DFT results

HISS run on Hf2AgS4 [Fd-3m], Au substituting for Ag, 25% Au finished: density of states within about 0.4 eV of the Fermi level = 0.321 states/eV per atom